the reaction Mo((CH3)3CN)2Cl* → Mo((CH3)3CN)Cl* + (CH3)3CN* on Mo(110) was studied in harmonic transition-state theory on r2SCAN+rVV10//rev-vdW-DF2 (remark: the same calculation in rev-vdW-DF2 missed its lab check on barriers; the saddle has no imaginary mode on a rigid slab), where its log10 k_fwd (s⁻¹) at 200 °C equals 10.6, its log10 k_fwd (s⁻¹) at 300 °C equals 10.8, its log10 k_fwd (s⁻¹) at 400 °C equals 11.0 and its log10 of the reverse rate constant in s⁻¹ at 300 °C, per site at unit coverages equals -0.1. the surface reaction HI(ads) + O(ads) → OH(ads) + I(ads) on Ru(0001) bearing 11.8 preadsorbed O per nm² (1.02 nm² cell) was studied in harmonic transition-state theory on RPBE//rev-vdW-DF2, where its log10 of the forward reaction rate per site in s⁻¹ at unit coverages and 200 °C equals 9.2, its log10 of the forward reaction rate per site in s⁻¹ at unit coverages and 300 °C equals 9.7, its log10 of the forward reaction rate per site in s⁻¹ at unit coverages and 400 °C equals 10.1 and its log10 of the reverse rate constant in s⁻¹ at 300 °C, per site at unit coverages equals 1.1. the surface reaction Ir(CH2CHCH2)(CO)3* → Ir(CH2CHCH)(CO)3* + H* on the Si-terminated IrSi(011) surface (axes b < a < c) was studied in harmonic transition-state theory on optB88-vdW//rev-vdW-DF2 (remark: the same calculation in rev-vdW-DF2 missed its lab check on barriers), where its log10 k_fwd (s⁻¹) at 200 °C equals -2.6, its log10 k_fwd (s⁻¹) at 300 °C equals 0.3, its log10 k_fwd (s⁻¹) at 400 °C equals 2.3, its log10 of the reverse rate constant in s⁻¹ at 300 °C, per site at unit coverages equals 2.0 and its log10 of the fraction of gas-phase collisions with the surface that lead to reaction at 300 °C equals 0.0. Within harmonic transition-state theory on rev-vdW-DF2, cleavage of chlorine from surface-bound SiH3Cl, with SiH3 and Cl both staying adsorbed, on CoSi2(111) terminated by silicon (remark: this method missed its lab check on barriers) is found to have a log10 k_fwd (s⁻¹) at 200 °C of 4.1, a log10 k_fwd (s⁻¹) at 300 °C of 5.4, a log10 k_fwd (s⁻¹) at 400 °C of 6.4, a log10 of the reverse rate constant in s⁻¹ at 300 °C, per site at unit coverages of -0.3 and a log10 of the fraction of gas-phase collisions with the surface that lead to reaction at 300 °C of -7.3. Within harmonic transition-state theory on optB88-vdW//rev-vdW-DF2, scission of surface-bound Al(CH3)F2 into surface-bound AlF2 and CH3 on W(110) (remark: the same calculation in rev-vdW-DF2 missed its lab check on barriers; no saddle, as the path falls straight to the products) is found to have a log10 k_fwd (s⁻¹) at 200 °C of 11.9, a log10 k_fwd (s⁻¹) at 300 °C of 12.0, a log10 k_fwd (s⁻¹) at 400 °C of 12.0, a log10 of the reverse rate constant in s⁻¹ at 300 °C, per site at unit coverages of 10.0 and a log10 of the fraction of gas-phase collisions with the surface that lead to reaction at 300 °C of 0.0. the reaction AlH2F* → AlHF* + H* on Al/Rh-terminated RhAl(110) was studied in harmonic transition-state theory on optB88-vdW//rev-vdW-DF2 (remark: the same calculation in rev-vdW-DF2 missed its lab check on barriers), where its log10 k_fwd (s⁻¹) at 200 °C equals 12.9, its log10 k_fwd (s⁻¹) at 300 °C equals 12.9, its log10 k_fwd (s⁻¹) at 400 °C equals 12.9 and its log10 of the fraction of gas-phase collisions with the surface that lead to reaction at 300 °C equals 0.0. Within harmonic transition-state theory on rev-vdW-DF2, the reaction SiH2F2* → SiHF2* + H* on Ni/Si-terminated NiSi(010) (axes b < a < c) (remark: this method missed its lab check on barriers) is found to have a log10 k_fwd (s⁻¹) at 200 °C of 12.0, a log10 k_fwd (s⁻¹) at 300 °C of 12.2, a log10 k_fwd (s⁻¹) at 400 °C of 12.4, a log10 of the reverse rate constant in s⁻¹ at 300 °C, per site at unit coverages of 7.8 and a log10 of the fraction of gas-phase collisions with the surface that lead to reaction at 300 °C of 0.0. Within harmonic transition-state theory on RPBE//rev-vdW-DF2, the loss of one H atom from adsorbed RhH(CO)3 to the Rh(111) surface, leaving Rh(CO)3* and H* is found to have a log10 k_fwd (s⁻¹) at 200 °C of 9.8, a log10 k_fwd (s⁻¹) at 300 °C of 10.4, a log10 k_fwd (s⁻¹) at 400 °C of 10.7 and a log10 of the reverse rate constant in s⁻¹ at 300 °C, per site at unit coverages of 9.6. the decomposition of adsorbed Ti(CH3CH(CH2)CH3)Cl3 to adsorbed TiCl3 and CH3CH(CH2)CH3 on the aluminum-terminated (110) surface of γ-TiAl was studied in harmonic transition-state theory on r2SCAN+rVV10//rev-vdW-DF2 (remark: the same calculation in rev-vdW-DF2 missed its lab check on barriers; the slab's lower magnetic state isn't used), where its log10 k_fwd (s⁻¹) at 200 °C equals 7.0, its log10 k_fwd (s⁻¹) at 300 °C equals 8.2 and its log10 k_fwd (s⁻¹) at 400 °C equals 9.0. Within harmonic transition-state theory on RPBE//rev-vdW-DF2, the surface reaction NH3* + Cl* ⟶ NH2* + HCl* on the N/Ti-terminated TiN(100) slab (remark: freeing the products takes more than this barrier; a lower minimum lies just before the saddle; no saddle, and the path may rise further; a reactant or product has no intact minimum) is found to have a log10 of the forward reaction rate per site in s⁻¹ at unit coverages and 200 °C of -4.6, a log10 of the forward reaction rate per site in s⁻¹ at unit coverages and 300 °C of -1.3 and a log10 of the forward reaction rate per site in s⁻¹ at unit coverages and 400 °C of 1.0. the dissociation of adsorbed RuCl2(CO)2 into adsorbed RuCl(CO)2 and adsorbed Cl on the Ru/Si-terminated (110) surface of CsCl-type RuSi was studied in harmonic transition-state theory on rev-vdW-DF2 (remark: this method missed its lab check on barriers; the saddle has no imaginary mode on a rigid slab), where its log10 k_fwd (s⁻¹) at 200 °C equals 5.6, its log10 k_fwd (s⁻¹) at 300 °C equals 6.9, its log10 k_fwd (s⁻¹) at 400 °C equals 7.9 and its log10 of the reverse rate constant in s⁻¹ at 300 °C, per site at unit coverages equals 7.6. the reaction AlH2* → AlH* + H* on Al/Sc-terminated Al3Sc(111) was studied in harmonic transition-state theory on RPBE//rev-vdW-DF2, where its log10 k_fwd (s⁻¹) at 200 °C equals 9.1, its log10 k_fwd (s⁻¹) at 300 °C equals 9.8, its log10 k_fwd (s⁻¹) at 400 °C equals 10.3 and its log10 of the reverse rate constant in s⁻¹ at 300 °C, per site at unit coverages equals 8.8.